First-principles data

We ran r2SCAN on actinium cobalt carbide (AcCoC2) (space group Amm2, no. 38) (remark: the magnetic order is undecided) and found that its magnetization M is 0.00 μB per atom.

We ran r2SCAN on bismuth scandium oxide (Bi5Sc3O12) (space group I-43m, no. 217) and found that its magnetization M is 0.00 μB per atom.

We ran r2SCAN on calcium ruthenium oxide (Ca15RuO16) (space group Im-3m, no. 229) and found that its magnetization M is 0.00 μB per atom.

When LaSbI6 (space group P1, no. 1) is calculated with r2SCAN, the magnetization M is 0.00 μB per atom.

We ran r²SCAN+rVV10 on indium antimonide (InSb) (space group R-3m, no. 166) and found that its magnetization M is 0.00 μB per atom.

We ran r2SCAN on titanium gallium germanide (Ti4GaGe) (space group P-6, no. 174) and found that its magnetization M is 0.00 μB per atom.

We ran r²SCAN+rVV10 on Al6ZnAs4Se2S2 (space group I-4m2, no. 119) and found that its magnetization M is 0.00 μB per atom.

We ran r2SCAN on TiV47Ga15BC16 (space group Pm) and found that its magnetization M is 0.00 μB per atom.

We ran r2SCAN on the Fe-Pt-Cd compound FePt2Cd (space group P4/mmm, no. 123) and found that its magnetization M is 0.00 μB per atom.

When chalcopyrite InCuS2 (space group I-42d, no. 122) is calculated with HSE06, the magnetization M is 0.00 μB per atom.

When barium tin oxide (Ba8SnO6) (space group I4/mmm, no. 139) is calculated with r2SCAN, the magnetization M is 0.00 μB per atom.

When Sc3Bi2Se (space group Fddd) is calculated with r2SCAN, the magnetization M is 0.00 μB per atom.